| crystal | symmetry | theory | remark | formation energy per atom [eV atom⁻¹] |
|---|---|---|---|---|
| monoclinic Sr₂SnS₃ | C2/c, #15 | SevenNet-l3i5 (machine-learned potential) | - | -1.55 |
| Pt8Sn | I4/mmm | r²SCAN+D3(BJ)+SOC | doubtful: it includes the strain energy of another functional's geometry | -0.15 |